Computed values

formula; symmetry; case; functional; lattice constant a [Å]; lattice constant c [Å]; density [g/cm³]; mean distance to the nearest neighbour [Å]; shortest distance from Te to its first shell of neighbours [Å]; longest distance from Te to its first shell of neighbours [Å]
Sb2SeTe2; R3m; ε_[1-100] = +0.5%, uniaxial; PBE+D3(BJ); 4.208; 29.04; 6.484; 2.954; 2.985; 3.177